Calculated properties

Q: What does r²SCAN+rVV10 give for the etch step (*O)SiF3 + CF3(g) → *O• + SiF3(CF3)(g) (CF3• breaking the last Si-O back bond, from the Si side; once the site has reacted with 2 HF) on a-SiO2 with an areal fluorine density of 4.1×10¹⁴ cm⁻² (bonded neighbors of one Si in the initial state: F (1.56 Å), F (1.57 Å), F (1.57 Å), O (1.60 Å), lateral cell area 1.45 nm²) (remark: one patch of a glass that a learned potential made; one site of one small amorphous model; the surface is metastable, as it has a lower form)?
A: The interatomic Si-C distance in the activated complex (bond made by the reaction) is 2.01 Å, the Si-O separation at the saddle point (bond broken in the reaction) is 1.89 Å and the lower bound for the TS imaginary mode (magnitude) is 417 cm⁻¹.